First-principles data

compound & symmetry & system & theory & remark & result \\
\hline
Ruddlesden–Popper Sr$_{3}$Ti$_{2}$O$_{7}$ & No. 139 & substitutional tin impurity at the titanium site, substitution level 1/8 & DFT (r2SCAN) & - & substitutional energy 5.10 eV \\
monoclinic Cs$_{2}$TaVCl$_{12}$ & No. 10 & - & DFT (r2SCAN) & - & ΔE$_{mix}$ vs. C2/m CsVCl$_{6}$ and C2/m CsTaCl$_{6}$ 1.113 meV per atom \\
orthorhombic LaYCo$_{4}$ & No. 47 & - & DFT-PBEsol & - & lattice parameter a 3.832 angstrom; cell parameter along the b axis 4.084 angstrom; c 6.664 angstrom \\
RaCd2P2 & P-3m1 & - & BEEF-vdW & doubtful: it includes the strain energy of another functional's geometry & E$_{f}$ -0.53 eV/atom \\